DFT results

formula; system; functional; remark; result
HF2⁻-mediated Si–O bond scission in aqueous SiF3-OZr(OH)3 (a molecular model of zirconium silicate); 3 additional explicit H₂O, etchant at 1 mol L⁻¹, associative reaction path; ωB97M-V/C-PCM//B3LYP-D4; "this method missed its lab check; includes the metal's uptake of water; the metal may hold too few waters; forms with a further bridge, which can be much lower, were left out"; "Gibbs energy ΔG at 25 °C of the third intermediate (an adduct) referenced to infinitely separated reactants -109.0 kJ/mol; ΔG(TS4) vs. separated reactants (Si–O cleavage, 25 °C) -57.8 kJ/mol; Gibbs energy ΔG of the post-reactive complex relative to the reactants at infinite separation (25 °C) -66.7 kJ/mol"
the aqueous cleavage of the Si-O bond of Si(NH2)(OH)2-OSiH3 (a cluster model of silicon oxynitride) by two HF; 3 further explicit waters, etchant at 1 mol/L, its parts already together, associative path; ωB97M-V/C-PCM//B3LYP-D4; this method missed its lab check; "Gibbs energy ΔG at 25 °C of the third intermediate (an adduct) referenced to infinitely separated reactants -25.1 kJ/mol; ΔG(TS4) vs. separated reactants (Si–O cleavage, 25 °C) -18.5 kJ/mol; Gibbs energy ΔG of the post-reactive complex relative to the reactants at infinite separation (25 °C) -51.9 kJ/mol"
reaction of H2O2 with VO(OH)2–OVO(OH)2 (model compound for V2O5) in water that cleaves the V–O linkage but not the reagent's O–O bond; 3 additional explicit waters, etchant concentration 1 mol/L, via initial coordination of the entering group to the metal; ωB97M-V/SMD//B3LYP-D4; "this method missed its lab check; includes the metal's uptake of water; the metal may hold too few waters; forms with a further bridge, which can be much lower, were left out"; "Gibbs free energy at 25 °C of the 3rd intermediate (bond uncleaved, newly coordinated non-aqua ligand on the metal) minus that of the isolated reactants -5.5 kJ/mol; ΔG(TS4) vs. separated reactants (V–O cleavage, 25 °C) 32.7 kJ/mol; Gibbs energy ΔG of the post-reactive complex relative to the reactants at infinite separation (25 °C) 17.1 kJ/mol"
breaking of the Mo-O bond in a cluster model of MoO3, MoO2(OH)-OMoO2OH, on reaction with HF2⁻ in the aqueous phase; 4 additional explicit waters, etchant concentration 1 mol/L, via initial coordination of the entering group to the metal; ωB97M-V/C-PCM//B3LYP-D4; "this method missed its lab check; includes the metal's uptake of water; the metal may hold too few waters; forms with a further bridge, which can be much lower, were left out"; "Gibbs free energy at 25 °C of the 3rd intermediate (bond uncleaved, newly coordinated non-aqua ligand on the metal) minus that of the isolated reactants -67.1 kJ/mol; ΔG(TS4) vs. separated reactants (Mo–O cleavage, 25 °C) -44.5 kJ/mol; Gibbs energy ΔG of the post-reactive complex relative to the reactants at infinite separation (25 °C) -79.6 kJ/mol"
reaction SiF3-OSiH3 + CH3COOH (aq, Si-O cleavage, SiO2 cluster model); 3 additional explicit H₂O, etchant at 1 mol L⁻¹, associative reaction path; r2SCAN-D4/SMD//B3LYP-D4; this method missed its lab check; "Gibbs energy ΔG at 25 °C of the third intermediate (an adduct) referenced to infinitely separated reactants 27.5 kJ/mol; ΔG(TS4) vs. separated reactants (Si–O cleavage, 25 °C) 47.4 kJ/mol; Gibbs energy ΔG of the post-reactive complex relative to the reactants at infinite separation (25 °C) 27.0 kJ/mol"
Ge–O bond cleavage in Ge(OH)F2-OSiH3 (a cluster model of SiGe oxide) by HCl in aqueous solution; with 3 extra water molecules treated explicitly, 1 mol L⁻¹ preassembled etchant, via an associative pathway; r2SCAN-D4/SMD//B3LYP-D4; this method missed its lab check; "Gibbs energy ΔG at 25 °C of the third intermediate (an adduct) referenced to infinitely separated reactants -4.6 kJ/mol; ΔG(TS4) vs. separated reactants (Ge–O cleavage, 25 °C) 13.4 kJ/mol; Gibbs energy ΔG of the post-reactive complex relative to the reactants at infinite separation (25 °C) -6.6 kJ/mol"
Si-Si bond-cleavage reaction of SiH2(NH2)-SiH3 with HF2⁻ in aqueous medium (Si-rich silicon nitride cluster model); 3 additional explicit H₂O, etchant at 1 mol L⁻¹, associative reaction path; r2SCAN-D4/SMD//B3LYP-D4; this method missed its lab check; "Gibbs free energy change ΔG from the free reactants to the 3rd intermediate (bond broken, central atom bearing a new group) at 25 °C -2.9 kJ/mol; free energy of the H-transfer transition state TS4 relative to the isolated reactants at 25 °C 2.2 kJ/mol; Gibbs energy ΔG of the post-reactive complex relative to the reactants at infinite separation (25 °C) -123.2 kJ/mol"
HF-mediated Si–O bond scission in the SiO2 model cluster Si(OH)F2-OSiH3 in water; A-type (associative) path, +1 explicit H2O, 1 M etchant; r2SCAN-D4/SMD//B3LYP-D4; this method missed its lab check; "Gibbs energy ΔG at 25 °C of the third intermediate (an adduct) referenced to infinitely separated reactants 23.0 kJ/mol; Gibbs energy ΔG of the post-reactive complex relative to the reactants at infinite separation (25 °C) 16.1 kJ/mol"
Ge-Si bond oxidation in an aqueous medium with H2O2 as the oxidizing agent (SiGe represented by a Ge(SiH3)(OH)2-SiH3 cluster); additional explicit waters: none, etchant: 1 mol/L, oxidation mechanism: stepwise; r2SCAN-D4/SMD//B3LYP-D4; this method missed its lab check; "Gibbs free energy of INT3 relative to separated reactants (bond broken, nothing in its place, 25 °C) 40.2 kJ/mol; Gibbs energy of the fourth transition state relative to the separated reactants (Ge-O forms, O-O breaks and H transfer, 25 °C) 55.1 kJ/mol; Gibbs energy ΔG of the post-reactive complex relative to the reactants at infinite separation (25 °C) -443.2 kJ/mol"
aqueous-phase reaction of HF2⁻ and NH4⁺ with the silicon cluster model SiHF2-SiH3 that breaks the Si–Si bond; with 3 extra water molecules treated explicitly, 1 mol L⁻¹ preassembled etchant, via an associative pathway; ωB97M-V/C-PCM//B3LYP-D4; this method missed its lab check; "Gibbs free energy change ΔG from the free reactants to the 3rd intermediate (bond broken, central atom bearing a new group) at 25 °C 48.0 kJ/mol; Gibbs energy ΔG of the post-reactive complex relative to the reactants at infinite separation (25 °C) -139.8 kJ/mol"
acid hydrolysis of the Si–O bond in the SiO2 cluster model Si(OH)F2-OSiH3 by aqueous H3O⁺; 2 additional explicit H₂O, etchant at 1 mol L⁻¹, associative reaction path; LC-ωPBE-D3(BJ)/SMD//B3LYP-D4; "this method missed its lab check; probably too high, as the hydronium must stay beside the bond"; "Gibbs energy ΔG at 25 °C of the third intermediate (an adduct) referenced to infinitely separated reactants 69.5 kJ/mol; ΔG(TS4) vs. separated reactants (Si–O cleavage, 25 °C) 74.6 kJ/mol; Gibbs energy ΔG of the post-reactive complex relative to the reactants at infinite separation (25 °C) 48.0 kJ/mol"
the aqueous cleavage of the Si-N bond of SiF3-NHSiF3 (a cluster model of silicon nitride) by H3PO4; 3 further explicit waters, etchant at 1 mol/L, associative path; ωB97M-V/SMD//B3LYP-D4; this method missed its lab check; "Gibbs energy ΔG at 25 °C of the third intermediate (an adduct) referenced to infinitely separated reactants -15.1 kJ/mol; G_rel of TS4 (Si-N scission, H transfer, T = 25 °C, isolated reactants as zero) 0.6 kJ/mol; Gibbs energy ΔG of the post-reactive complex relative to the reactants at infinite separation (25 °C) -15.2 kJ/mol"
the aqueous cleavage of the Si-N bond of Si(NHSiH3)F2-NHSiH3 (a cluster model of silicon nitride) by HF2⁻ with NH4⁺; 3 further explicit waters, etchant at 1 mol/L, its parts already together, associative path; PBE0-D3(BJ)/SMD//B3LYP-D4; this method missed its lab check; "Gibbs energy ΔG at 25 °C of the third intermediate (an adduct) referenced to infinitely separated reactants -20.8 kJ/mol; G(INT4, adduct) − G(separated reactants) at 25 °C -22.5 kJ/mol; ΔG(TS4) vs. separated reactants (Si–N cleavage, 25 °C) -5.6 kJ/mol; Gibbs energy ΔG of the post-reactive complex relative to the reactants at infinite separation (25 °C) -37.2 kJ/mol"
breaking of the Ta-O bond in a cluster model of Ta2O5, TaO(OH)2-OTaO(OH)2, on reaction with HF2⁻ in the aqueous phase; 6 additional explicit waters, etchant concentration 1 mol/L, via initial coordination of the entering group to the metal; PBE0-D3(BJ)/SMD//B3LYP-D4; "this method missed its lab check; includes the metal's uptake of water; the metal may hold too few waters; forms with a further bridge, which can be much lower, were left out"; "Gibbs free energy at 25 °C of the 3rd intermediate (bond uncleaved, newly coordinated non-aqua ligand on the metal) minus that of the isolated reactants -103.3 kJ/mol; Gibbs energy ΔG of the post-reactive complex relative to the reactants at infinite separation (25 °C) -105.8 kJ/mol"
the aqueous cleavage of the Ti-O bond of Ti(OSiH3)2(OH)-OSiH3 (a cluster model of a silicate of Ti) by H2O2 (keeping its O-O bond); 3 further explicit waters, etchant at 1 mol/L, a path on which the metal first binds the new group; ωB97M-V/C-PCM//B3LYP-D4; "this method missed its lab check; includes the metal's uptake of water; the metal may hold too few waters; forms with a further bridge, which can be much lower, were left out"; "Gibbs free energy at 25 °C of the 3rd intermediate (bond uncleaved, newly coordinated non-aqua ligand on the metal) minus that of the isolated reactants 21.6 kJ/mol; G(INT4) − G(separated reactants), bond intact, new non-aqua group on the metal, 25 °C 9.0 kJ/mol; Gibbs energy of the fifth intermediate relative to the separated reactants (with the bond whole and a new group other than water on the metal, 25 °C) 1.7 kJ/mol; ΔG of TS5 (Ti–O cleavage) vs. separated reactants at 25 °C 15.8 kJ/mol; Gibbs energy ΔG of the post-reactive complex relative to the reactants at infinite separation (25 °C) 7.7 kJ/mol"
the aqueous cleavage of the Zr-O bond of Zr(OH)3-OZr(OH)3 (a cluster model of ZrO2) by H3PO4; 2 further explicit waters, etchant at 1 mol/L, a path on which the metal first binds the new group; r2SCAN-D4/SMD//B3LYP-D4; "this method missed its lab check; includes the metal's uptake of water; the metal may hold too few waters; forms with a further bridge, which can be much lower, were left out"; "Gibbs free energy at 25 °C of the 3rd intermediate (bond uncleaved, newly coordinated non-aqua ligand on the metal) minus that of the isolated reactants -131.9 kJ/mol; ΔG(TS4) vs. separated reactants (Zr–O cleavage, 25 °C) -88.2 kJ/mol; Gibbs energy ΔG of the post-reactive complex relative to the reactants at infinite separation (25 °C) -91.2 kJ/mol"
aqueous-phase reaction of H3PO4, aided by H3O⁺, with the silicon nitride model compound Si(NHSiH3)(NH2)2-NHSiH3 to break the Si–N bond; with 3 extra water molecules treated explicitly, 1 mol L⁻¹ preassembled etchant, via an associative pathway; ωB97M-V/C-PCM//B3LYP-D4; this method missed its lab check; "Gibbs energy ΔG at 25 °C of the third intermediate (an adduct) referenced to infinitely separated reactants -52.8 kJ/mol; ΔG(TS4) vs. separated reactants (Si–N cleavage, 25 °C) -41.0 kJ/mol; Gibbs energy ΔG of the post-reactive complex relative to the reactants at infinite separation (25 °C) -112.6 kJ/mol"